Calculated properties

Calculations on Sr₄RhTi₃O₁₂ (C2/m) with DFT-r2SCAN yield a Fermi-level density of states of 0.27 per eV per atom. With DFT-r2SCAN, we obtain for ScZrPt₆ (P4/mmm) a Fermi-level density of states of 0.40 per eV per atom.